Computed values

- Mg5HfAu6 [Immm]: r2SCAN meta-GGA L* 90, a* -2, yellowness (b*) 4, CIE 1976 a,b chroma 4
- orthorhombic Ca2Au3Ga5 [Ibam, #72]: r2SCAN meta-GGA Vzz at the Ca nucleus 1.58 ×10²¹ V/m², EFG asymmetry parameter η at the Ca site 0.33, Ca quadrupolar coupling magnitude 1.56 MHz, highest Ca NQR frequency 0.331 MHz
- tinaksite (K2NaCa2TiSi7O19(OH)): r²SCAN shifted to the HSE06 gap refractive index at 589 nm for light polarized at 14° to a 1.62, n(589 nm, E nearly ⊥ ac) 1.62, index of refraction at 589 nm for light polarized 14° from the c-axis 1.65
- SrMg2Sn2 [P21/m]: r2SCAN meta-GGA absorptive part ε2 of the interband dielectric function averaged from 800 to 2500 nm 18
- monoclinic TlNpBr5 [C2/c, #15]: r²SCAN+U site-resolved magnetic moment (Np) 2.98 μB
- tetragonal YRuIrP2 [I-4m2, #119]: r2SCAN meta-GGA interband ε2 at 3 eV 13, interband ε2 at 5 eV 11
- triclinic C18H15NO4 [P-1, #2]: r²SCAN+rVV10 Vzz at the N nucleus -6.81 ×10²¹ V/m², EFG asymmetry parameter η at the N site 0.34, N quadrupolar coupling magnitude 3.37 MHz, highest N NQR frequency 2.81 MHz
- C6H6BBrO2 [P-1]: r²SCAN+rVV10 elastic constant C24 -13.8 GPa, elastic constant C25 2.0 GPa, elastic constant C26 -0.6 GPa, elastic constant C34 -3.4 GPa, elastic constant C35 1.4 GPa, elastic constant C36 -1.2 GPa